MgZn$_{2}$O$_{3}$ in #12 was studied in PBEsol, where its conduction-band effective mass equals 0.23 m₀. Within PBE+D3, Ge$_{3}$N$_{4}$ in #159 is found to have a conduction-band effective mass of 0.24 m₀. beta-tridymite SiO$_{2}$ (-0.8% biaxial strain in the (10-10) plane) was studied in r²SCAN, where its conduction-band effective mass equals 0.61 m₀. Experiment gives SiO2 (amorphous) an electron mass of 0.5 m_e (film, tunnelling effective mass, thermally grown thin oxide, Fowler-Nordheim tunnelling). ZnSnPAs in #24 was studied in PBEsol, where its conduction-band effective mass equals 0.03 m₀. TlCdLaMoO$_{6}$ in #216 was studied in AM05, where its conduction-band effective mass equals 1.87 m₀. Within GLLB-SC, Al$_{2}$InGaO$_{6}$ in #146 (+1.6% uniaxial strain along [11-20]) is found to have a conduction-band effective mass of 0.36 m₀. B$_{2}$Te$_{3}$ in #167 was studied in rev-vdW-DF2, where its conduction-band effective mass equals 0.19 m₀. InGa2N3 in I-4m2 was studied in PBEsol, where its conduction-band effective mass equals 0.08 m₀.